DFT results

At the one-shot HSE06 on r2SCAN+rVV10 orbitals and geometries level, an unsupported 6-cation-layer Hf₀.₅Zr₀.₅O₂ (001) slab cleaved from the tetragonal P42/nmc phase (indexed on a 3.6 × 3.6 × 5.2 Å cell, Hf and Zr in alternate planes, at +3% biaxial strain, bare, held to its symmetry) (remark: not checked against measurements; keeps its phase only while its symmetry is held) shows a specific surface energy (mean of both faces, relative to the equally strained crystal) of 1.26 J/m^2 and an excess energy over the strain-free bulk monoclinic polymorph (P21/c) of 597.5 meV per cation.